First-principles data

CdCaK2As2 (space group P-4m2) | r²SCAN+rVV10 | average net Bader charge per K atom: 0.76 e | average net Bader charge per Ca atom: 1.35 e | average net Bader charge per Cd atom: 0.22 e | average net Bader charge per As atom: -1.54 e
Lu3BiSe2 (space group P-3m1) | r²SCAN | NN Lu–Se separation: 2.84 Å | NN Lu–Bi separation: 3.04 Å